Relaxed structures from a DFT study of a Si vacancy near the interface of Al2O3 on Si(001)

They can include metastable forms and reference structures, such as a clean host or a free molecule. Learned potentials proposed many of the starting structures, and made any amorphous part.

A periodic cell (Al108H8O186Si207), relaxed in HSE06:
509
Lattice="10.8885 10.8885 0 -10.8885 10.8885 0 0.0498 0.3116 31.9149" pbc="T T T"
O 1.434 4.231 0.096
O 4.032 7.099 0.137
O 1.484 15.134 0.115
O -6.843 7.084 0.155
Si 5.111 5.931 0.543
Si -4.869 10.417 0.514
Si 6.018 10.443 0.522
Si -2.501 2.593 0.567
Si 0.231 5.294 0.554
Si -5.766 5.915 0.558
Si -2.504 13.472 0.557
Si 0.255 16.176 0.552
Si -0.176 0.471 0.699
Si 2.556 3.189 0.736
Si -7.845 8.243 0.738
Si 3.036 8.254 0.737
Si -3.137 8.761 0.685
Si 7.753 8.794 0.687
Si -0.177 11.347 0.691
Si 2.591 14.072 0.75
Si 1.382 6.962 1.827
Si -4.003 12.224 1.845
Si 1.392 17.843 1.831
Si -1.319 4.174 1.912
Si -4.073 6.969 1.877
Si 6.808 6.991 1.851
Si -1.378 9.711 1.91
Si 9.513 9.733 1.923
Si 6.899 12.239 1.871
Si -1.32 15.061 1.89
Si 1.434 1.56 2.005
Si 4.114 4.35 1.994
Si -6.572 9.67 2.013
Si 4.315 9.683 2.008
Si 1.437 12.448 1.991
Si 4.159 15.221 2.032
Si -2.663 5.597 3.218
Si 0.053 8.323 3.206
Si 2.867 11.065 3.249
Si -5.364 13.726 3.157
Si 5.603 13.745 3.238
Si -2.685 16.488 3.174
Si 0.045 19.204 3.19
Si 2.717 5.669 3.328
Si -8.038 11.038 3.255
Si 0.008 13.755 3.343
Si 2.729 16.543 3.33
Si 0.016 2.872 3.363
Si -5.341 8.267 3.394
Si 5.553 8.286 3.385
Si -2.673 11.034 3.367
Si 8.232 11.061 3.396
Si -4.035 15.112 4.548
Si -1.309 6.962 4.604
Si -9.446 9.652 4.565
Si 1.435 9.706 4.556
Si -6.727 12.427 4.608
Si 4.187 12.442 4.621
Si -1.328 17.849 4.569
Si -1.287 1.522 4.749
Si -3.902 4.21 4.681
Si 1.393 4.267 4.672
Si -6.755 6.942 4.696
Si 4.113 6.981 4.681
Si -4 9.646 4.718
Si 6.897 9.659 4.72
Si -1.324 12.404 4.7
Si 1.393 15.139 4.657
Si 2.767 2.874 5.981
Si -5.356 5.554 5.984
Si 0.068 5.641 6.036
Si 5.486 5.566 5.951
Si -8.123 8.317 5.997
Si -2.629 8.295 6.032
Si 2.786 8.4 5.976
Si -10.797 10.988 5.978
Si -5.398 11.048 5.999
Si 0.08 11.033 5.974
Si 5.538 11.087 6.011
Si -2.703 13.792 5.99
Si 2.787 13.773 5.981
Si 0.024 16.504 5.981
Si -2.641 19.17 6.022
Si -2.475 2.928 6.206
Si 4.113 4.243 7.321
Si 6.841 6.922 7.335
Si 1.43 7.053 7.322
Si -6.755 9.661 7.345
Si -1.28 9.695 7.348
Si -9.432 12.326 7.312
Si 1.422 12.402 7.338
Si -1.332 15.141 7.345
Si 4.151 15.117 7.341
Si 1.403 17.846 7.35
Si -1.275 20.543 7.349
Si -3.995 6.909 7.353
Si 4.146 9.727 7.352
Si -4.052 12.423 7.356
Si 6.907 12.436 7.392
Si -0.983 4.285 7.675
Si 2.708 5.596 8.644
Si -5.379 8.291 8.696
Si 5.461 8.291 8.683
Si 0.054 8.358 8.72
Si -8.127 10.995 8.711
Si 2.764 11.049 8.718
Si 8.238 11.007 8.704
Si -2.662 11.055 8.692
Si -5.439 13.781 8.692
Si 0.034 13.759 8.69
Si 5.498 13.781 8.718
Si -2.692 16.478 8.717
Si 2.786 16.477 8.69
Si 0.054 19.198 8.72
Si -2.617 5.603 8.761
Si 1.045 4.244 9.678
Si 4.087 6.924 10.049
Si 6.853 9.641 10.043
Si -4.05 9.706 10.035
Si -6.826 12.425 10.015
Si 4.13 12.411 10.045
Si 1.406 15.12 10.033
Si -4.021 4.241 10.075
Si -6.746 6.938 10.069
Si -1.358 7.068 10.084
Si -9.497 9.658 10.096
Si 1.394 9.703 10.095
Si 9.541 12.324 10.133
Si -1.324 12.41 10.085
Si -4.065 15.119 10.058
Si -1.331 17.86 10.054
Si 2.511 2.876 11.175
Si -0.007 5.621 11.304
Si -2.71 2.851 11.436
Si -5.347 5.615 11.445
Si 5.482 5.598 11.42
Si -8.128 8.284 11.422
Si 2.746 8.297 11.409
Si 8.19 8.295 11.442
Si -5.414 11.098 11.352
Si 5.521 11.059 11.361
Si 2.747 13.742 11.393
Si -2.731 13.755 11.431
Si 0.04 16.497 11.369
Si -2.715 8.385 11.463
Si 0.022 11.048 11.478
Si 0.012 21.873 11.487
Si 4.011 4.163 12.559
Si -1.364 4.305 12.685
Si 1.354 6.921 12.737
Si -6.721 9.694 12.661
Si 4.174 9.682 12.662
Si 4.164 15.071 12.694
Si -1.363 15.18 12.697
Si 1.362 1.534 12.761
Si -4.093 12.389 12.816
Si 1.4 12.418 12.813
Si 6.823 12.366 12.832
Si -4.024 17.83 12.842
Si 1.374 17.816 12.782
Si -3.998 6.983 12.854
Si 9.496 9.649 12.858
Si -1.384 9.72 12.861
Si -0.074 2.947 14.036
Si 2.785 5.513 13.972
Si -8.056 11.012 14.024
Si 2.819 16.406 14.008
Si -0.032 8.273 14.137
Si -5.38 8.434 14.101
Si 5.509 8.415 14.095
Si 2.851 10.989 14.052
Si -5.533 13.768 14.082
Si -0.06 13.839 14.054
Si -2.623 5.578 14.215
Si 5.444 13.753 14.166
Si -2.638 16.448 14.213
Si -0.026 19.145 14.171
Si 8.138 11.028 14.269
Si -2.768 11.068 14.274
Si 4.127 6.952 15.232
Si 1.419 4.186 15.343
Si -6.747 6.973 15.258
Si -9.461 9.678 15.335
Si 1.429 9.66 15.34
Si 1.433 15.08 15.357
Si -1.408 1.657 15.503
Si -6.811 12.371 15.526
Si 4.09 12.362 15.548
Si -1.408 12.561 15.515
Si -4.118 15.074 15.471
Si 6.828 15.09 15.523
Si -1.299 6.944 15.668
Si -4.134 9.694 15.704
Si 6.754 9.678 15.706
Si -1.313 17.811 15.68
Si 0.448 0.604 16.386
Si 0.446 11.484 16.385
Si 2.138 2.284 16.548
Si -5.197 5.911 16.636
Si 5.67 5.893 16.621
Si 2.66 8.123 16.599
Si 2.141 13.167 16.552
Si 2.66 19.031 16.603
Si 0.505 5.8 16.749
Si 0.509 16.693 16.755
Si -2.919 8.112 17.012
Si 7.953 8.091 17.02
Si -2.975 13.625 17.012
Si 7.945 13.617 17.034
O 1.555 7.013 17.138
Si -5.31 11.328 17.073
Si 5.589 11.322 17.082
O 1.547 17.922 17.131
O -4.042 6.922 17.269
O -4.064 17.789 17.261
O -3.936 12.271 17.489
O 6.96 12.271 17.497
H 4.896 5.334 17.745
H 0.137 0.307 17.814
O -7.317 8.716 17.792
O 3.58 8.696 17.781
H 0.144 11.188 17.814
H 4.919 16.244 17.764
O 2.169 2.356 18.211
O 0.43 5.041 18.2
O 2.17 13.241 18.214
O 0.443 15.936 18.207
O 8.495 8.741 18.39
O -2.372 8.761 18.379
O -2.658 14.262 18.435
O -2.615 3.343 18.465
O -5.706 11.272 18.708
O 5.193 11.265 18.717
Al 1.059 3.625 19.24
Al 1.065 14.512 19.244
O -9.413 10.035 19.284
O 1.487 10.033 19.285
Al -9.284 11.743 19.276
Al 1.607 11.742 19.28
Al -7.167 8.265 19.448
Al 3.721 8.267 19.444
Al -3.87 11.779 19.39
Al 7.021 11.776 19.399
O 2.496 4.665 19.597
O -5.47 7.604 19.616
O 5.42 7.611 19.611
O -2.113 11.499 19.594
O 8.778 11.49 19.598
O 2.5 15.551 19.604
O 0.339 2.051 19.677
Al 1.154 6.043 19.747
O 0.34 12.939 19.678
O -5.479 15.588 19.825
O 5.411 15.585 19.829
Al 1.156 16.93 19.754
O -2.975 5.609 19.859
Al -2.248 9.635 19.919
Al 8.636 9.628 19.927
O -2.978 16.504 19.859
Al -4.635 6.149 20.05
O 2.238 7.473 19.991
Al -4.638 17.043 20.045
O 2.238 18.362 19.993
Al -3.26 3.772 20.14
O -0.203 7.2 20.092
Al -3.274 14.666 20.127
O -0.203 18.086 20.097
O -3.988 10.165 20.29
O 6.901 10.164 20.306
O -4.318 13.182 20.302
O 6.577 13.18 20.309
Al 0.85 8.778 20.351
Al -6.448 11.105 20.397
Al 4.443 11.102 20.402
Al 0.847 19.666 20.352
O -7.993 11.947 20.489
O 2.899 11.948 20.491
Al -1.061 1.595 20.622
Al 3.9 4.423 20.579
O 0.276 4.671 20.57
Al -1.063 12.487 20.622
Al 3.904 15.31 20.585
O 0.279 15.556 20.573
Al -1.774 6.63 20.699
O -6.608 9.41 20.677
O 4.278 9.408 20.68
Al -1.776 17.52 20.7
O -0.728 9.622 20.802
O -0.731 20.505 20.807
Al -4.871 8.725 20.956
Al 6.014 8.72 20.964
O -2.817 8.107 21.076
O -1.834 14.016 21.137
O -2.818 18.994 21.083
O -1.824 3.125 21.152
O -6.754 13.918 21.63
O 4.139 13.918 21.636
O -4.772 6.6 21.796
O 6.11 6.607 21.793
O -5.661 11.617 21.911
O 5.226 11.617 21.916
O -0.276 0.921 22.035
O 3.41 5.489 22.011
O -0.278 11.812 22.034
O 3.413 16.378 22.014
Al -0.452 4.436 22.139
O 1.371 9.196 22.11
Al -8.072 12.784 22.052
Al 2.823 12.782 22.056
Al -5.036 13.383 22.057
Al 5.856 13.382 22.063
O -3.962 14.94 22.05
O 6.933 14.936 22.054
Al -0.452 15.331 22.14
O 1.371 20.084 22.111
O -1.803 5.688 22.226
O -1.804 16.577 22.226
O 1.537 3.105 22.383
O 1.542 13.992 22.387
Al -0.248 10.029 22.512
Al -0.249 20.916 22.515
O -4.675 9.137 22.723
O 6.211 9.135 22.731
Al 4.657 6.461 22.756
Al 4.662 17.348 22.758
Al -2.685 8.439 22.881
Al 8.204 8.439 22.886
Al -4.224 10.929 22.903
Al 6.663 10.926 22.907
O -3.524 12.555 22.897
O 7.365 12.552 22.903
Al -2.563 14.007 22.95
Al -2.56 3.114 22.96
Al 2.176 4.636 22.98
Al 2.179 15.523 22.982
Al -3.661 5.57 23.097
O 0.722 5.597 23.052
Al -3.665 16.459 23.096
O 0.725 16.486 23.052
O -0.896 8.297 23.178
O -0.895 19.185 23.183
O -6.902 7.96 23.255
O 3.983 7.96 23.258
O -2.543 10.21 23.251
O 8.345 10.209 23.254
O -8.715 11.762 23.318
O 2.175 11.759 23.317
O -0.814 3.16 23.426
Al -8.461 8.76 23.405
Al 2.425 8.76 23.405
O -0.816 14.051 23.416
Al 0.434 1.799 23.497
Al 0.436 12.692 23.492
Al 0.017 6.985 23.943
Al 0.021 17.875 23.945
O -3.233 7.147 23.955
O -5.592 13.616 23.969
O 5.299 13.615 23.974
O -5.399 16.452 23.988
O 5.493 16.451 23.992
O -3.235 18.034 23.957
O -0.141 10.815 24.236
O -0.142 21.705 24.238
O -2.919 4.347 24.302
Al -5.906 9.172 24.273
Al 4.98 9.171 24.277
O -2.92 15.236 24.298
O 2.991 4.143 24.445
O 2.996 15.029 24.444
O -5.159 10.822 24.488
O 5.726 10.821 24.492
O 1.468 7.831 24.57
O 1.471 18.72 24.573
O -7.688 9.745 24.719
O 3.197 9.742 24.723
Al -6.131 15.088 24.708
Al 4.761 15.087 24.711
Al -1.752 10.472 24.833
Al 9.135 10.473 24.836
Al -8.74 11.323 25.076
Al 2.145 11.324 25.076
Al -5.801 12.307 25.088
Al 5.085 12.306 25.093
O 1.055 2.049 25.282
O 1.054 12.942 25.277
O -0.614 6.141 25.357
O -0.613 17.03 25.356
Al -2.004 5.057 25.59
Al -3.483 7.677 25.645
Al 7.404 7.677 25.648
O -5.172 8.29 25.644
O 5.716 8.291 25.649
Al -2.004 15.947 25.587
O -2.323 9.036 25.696
O 8.563 9.037 25.697
O -7.434 12.449 25.674
O 3.451 12.449 25.677
Al 2.342 3.133 25.847
Al 2.341 14.024 25.847
Al 2.012 8.438 26.19
O -2.342 11.474 26.188
O 8.545 11.475 26.19
Al 2.013 19.324 26.194
O -3.148 6.098 26.442
O -9.438 10.22 26.442
O 1.446 10.221 26.439
O -3.146 16.986 26.442
O -6.37 15.228 26.484
O 4.518 15.227 26.488
O 1.866 4.878 26.616
O -5.007 12.89 26.57
O 5.88 12.889 26.575
O 1.868 15.77 26.606
O -1.01 4.218 26.814
O 3.481 7.434 26.759
O -1.009 15.106 26.809
O 3.482 18.319 26.758
Al 0.288 5.744 26.921
Al 0.292 16.629 26.918
Al 3.426 5.701 27.065
Al 3.424 16.587 27.067
O 0.81 7.518 27.177
Al -3.525 12.249 27.19
Al 7.362 12.25 27.194
O 0.812 18.404 27.18
Al -5.682 8.111 27.422
Al 5.206 8.113 27.427
Al -2.649 9.753 27.353
Al 8.239 9.755 27.354
O -3.629 8.284 27.666
O 7.263 8.284 27.669
O -8.106 13.755 27.715
Al -6.135 13.753 27.691
O 2.777 13.757 27.72
Al 4.752 13.754 27.695
Al -10.46 10.858 27.756
Al 0.427 10.858 27.753
O -0.94 9.725 27.946
O -0.939 20.614 27.942
Al -1.206 2.979 28.003
Al -1.204 13.868 27.999
Al -3.256 6.587 28.167
O -3.819 10.88 28.229
O 7.07 10.88 28.233
O -2.913 13.531 28.179
O 7.973 13.531 28.185
Al -3.253 17.475 28.168
O -0.256 1.522 28.338
O -5.217 6.541 28.268
O 5.673 6.54 28.263
O -0.254 12.411 28.334
O -6.18 9.422 28.389
O 4.714 9.419 28.403
O -1.442 6.896 28.543
Al -0.235 8.137 28.474
O -1.439 17.783 28.546
Al -0.235 19.027 28.475
O 0.517 5.236 28.686
O 0.52 16.116 28.68
Al 1.92 4.203 28.786
O 3.344 5.27 28.837
O -6.431 12.242 28.801
O 4.455 12.241 28.8
Al 1.923 15.086 28.799
O 3.343 16.158 28.841
O -9.072 10.955 28.946
O 1.815 10.952 28.942
Al -8.16 12.439 28.956
Al 2.726 12.436 28.957
O -5.259 14.668 28.964
O 5.628 14.667 28.97
Al -5.413 10.745 29.14
Al 5.477 10.749 29.147
O -2.909 5.225 29.292
O -2.906 16.113 29.293
Al 5.022 5.4 29.422
Al 5.022 16.289 29.429
Al -3.575 14.525 29.538
Al 7.312 14.526 29.546
Al -1.06 5.415 29.629
Al -1.054 16.301 29.627
O -0.975 3.515 29.686
O -0.974 14.4 29.684
O 1.666 2.724 29.857
O 0.573 8.611 29.868
O 1.666 13.607 29.867
O 0.567 19.51 29.869
Al -0.004 2.093 30.178
Al -0.007 12.975 30.175
Al -9.471 9.958 30.39
Al 1.415 9.954 30.384
O -5.159 10.893 30.859
O 5.735 10.921 30.865
O 0.422 11.341 31.045
O -5.363 16.463 31.042
O -10.457 11.351 31.056
O 5.526 16.452 31.051
O -0.589 6.001 31.188
H -2.66 8.686 31.223
H 8.245 8.739 31.224
O -3.332 14.057 31.164
O 7.557 14.067 31.175
O -0.556 16.881 31.178
O -8.269 9.594 31.52
O 2.613 9.612 31.525
H -7.498 13.747 31.562
H 3.42 13.752 31.566
O -1.079 2.01 31.901
O -1.08 12.889 31.897
